DFT results

Bi2NpMoO8 (Cmmm)
functional: r²SCAN
electron effective mass: 0.83 m_e

Ir1 Li2 O6 Pa1 (R-3)
functional: r²SCAN
electron effective mass: 6.50 m_e

BaCu2Se2 (P-3m1)
functional: r²SCAN
electron effective mass: 0.17 m_e

C14H15NO5S (Cc)
functional: r2SCAN+rVV10
electron effective mass: 20.00 m_e

Fe1 La3 Ni1 S7 (P63)
functional: r²SCAN
electron effective mass: 13.00 m_e

Dion–Jacobson layered perovskite potassium calcium niobate (P21/m)
functional: r²SCAN
electron effective mass: 0.58 m_e

Br8 Cs6 Ra1 (R-3)
functional: r2SCAN+rVV10
electron effective mass: 0.40 m_e

Ge1 I2 La2 (R-3m)
functional: r2SCAN+rVV10
electron effective mass: 0.48 m_e

Li(H2Se)(SeH) (C2/m)
functional: r2SCAN+rVV10
electron effective mass: 0.47 m_e

C20H8F12N2O8Ru2 (P-1)
functional: r2SCAN+rVV10
electron effective mass: 3.90 m_e

Ag1 K1 Np1 Te3 (Cmcm)
functional: r2SCAN+rVV10
electron effective mass: 4.90 m_e

Ca2AgRuO6 (R3)
functional: r²SCAN
electron effective mass: 1.70 m_e

Ca1 Cr1 F6 In2 (Pmmn)
functional: r2SCAN+U
electron effective mass: 0.61 m_e

Fe1 O10 P2 Ti2 (P21/c)
functional: r2SCAN+U
electron effective mass: 7.20 m_e

Li1 N1 Sr1 (Pnma)
functional: r²SCAN
electron effective mass: 0.28 m_e

Ba1 Na1 O9 P3 (P212121)
functional: r²SCAN
electron effective mass: 0.52 m_e